Within r²SCAN+rVV10 shifted to the HSE06 gap, C10H2N4O8Pb3 in C2/c, #15 is found to have an optical absorption edge at 1 μm⁻¹ (direct transitions only) of 4.36 eV, a theoretical blueshift of the absorption onset from the bandgap of 0.17 eV, an optical absorption edge at 10 μm⁻¹ (direct transitions only) of 4.47 eV, a direct absorption coefficient at 589 nm of 0.00 per μm and a limiting efficiency of a 0.5-micrometre-thick solar cell based on the direct absorption spectrum of 0.0 %.

V5Cr4Al in P4/mmm, #123 was studied in DFT (r2SCAN), where its ħω_p equals 3.35 eV, its v_F,rms equals 2.63 ×10⁵ m/s, its ρ·λ equals 13.1 ×10⁻¹⁶ Ω m², its minimum plasma frequency equals 1.05 eV, its largest intraband plasma frequency equals 4.03 eV and its product of resistivity and electron mean free path along the most favourable axis equals 9.12 ×10⁻¹⁶ Ω m².

Within DFT (r2SCAN), Y3Sc4Pd4 in Immm, #71 is found to have a mean Y Bader volume of 17.9 Å^3, a mean Sc Bader volume of 13.1 Å^3 and a mean Pd Bader volume of 34.8 Å^3.

Within DFT (r2SCAN), Zr2Au6Al in C2/m, #12 is found to have a N(E_F) with SOC of 0.26 per eV per atom.

Within DFT (r2SCAN), Sc5TiC4 in C2/m, #12 is found to have a Sc 3d electron count per atom (filled states) of 1.7, a Ti 3d electron count per atom (filled states) of 2.6, a C 2p electron count per atom (filled states) of 3.5 and a normalized first moment of the occupied C 2p projected density of states about E_F of -2.14 eV.

Within DFT (r2SCAN), Rh2PdSi in P4/mmm is found to have a spectral width of the hyperbolic regime of 0.00 eV and a mean ε2 over 800–2500 nm (interband only, no Drude term) of 36.

MgNiIr2 in C2/m, #12 was studied in DFT (r2SCAN), where its Curie point T_c equals 259 K, its T_ord (mean field) equals 356 K, its Curie–Weiss temperature equals 356 K and its bandwidth of spin-wave excitations equals 259 meV.

Within r²SCAN+rVV10, RbCdBr2F in P21/m, #11 is found to have a zz component of the Rb electric-field-gradient tensor in its principal axis system of 3.84 ×10²¹ V/m², a (V_xx − V_yy)/V_zz at the Rb site of 0.21, a modulus of the rubidium nuclear quadrupole coupling e²Qq/h of 12.4 MHz, a highest Rb NQR frequency of 6.24 MHz, a zz component of the Cd electric-field-gradient tensor in its principal axis system of -6.83 ×10²¹ V/m² and a (V_xx − V_yy)/V_zz at the Cd site of 0.71.

Within DFT (r2SCAN), TiCo4Al3 in I4/mmm is found to have a Ti 3d electron count per atom (filled states) of 2.9, a normalized first moment of the occupied Ti 3d projected density of states about E_F of -2.58 eV, a Co 3d electron count per atom (filled states) of 8.0, a normalized first moment of the occupied Co 3d projected density of states about E_F of -2.16 eV, an Al 3p electron count per atom (filled states) of 2.4 and a normalized first moment of the occupied Al 3p projected density of states about E_F of -4.05 eV.

Within DFT (r2SCAN), Sc5MgZr2 in P-1 is found to have a zz component of the Mg electric-field-gradient tensor in its principal axis system of 1.32 ×10²¹ V/m², a (V_xx − V_yy)/V_zz at the Mg site of 0.39, a modulus of the magnesium nuclear quadrupole coupling e²Qq/h of 6.34 MHz and a highest Mg NQR frequency of 1.85 MHz.

Within DFT (r2SCAN), Ba8CuGa2 in C2/m is found to have a modulus of the gallium nuclear quadrupole coupling e²Qq/h of 16.5 MHz and a highest Ga NQR frequency of 9.05 MHz.

CuInTiTe3 in Cmcm, #63 was studied in hybrid DFT (HSE06), where its maximum absolute site-projected moment within Ti spheres equals 0.24 μ_B.

K2NaVF6 in R-3m, #166 was studied in r²SCAN+U, where its volume magnetization μ_0M equals 0.16 T.

C20H18B2N2O12 in P-1, #2 was studied in r²SCAN+rVV10, where its V/N equals 9 Å³ per atom.

Within DFT (r2SCAN), Mn6ZnGe6 in P6/mmm, #191 is found to have an absorption cross section per unit volume of a small sphere in water from 400 to 700 nm of 13 μm²/μm³ and an absorption cross section per unit volume of a small sphere in water from 700 to 1350 nm of 4.7 μm²/μm³.

Within DFT (r2SCAN), Ni2CuZn9 in P-1, #2 is found to have an interband contribution to ε_2 at 0.5 eV of 122, an interband contribution to ε_2 at 0.75 eV of 54, an interband contribution to ε_2 at 1 eV of 27, an interband contribution to ε_2 at 1.25 eV of 16, an interband contribution to ε_2 at 1.5 eV of 14 and an interband contribution to ε_2 at 2 eV of 22.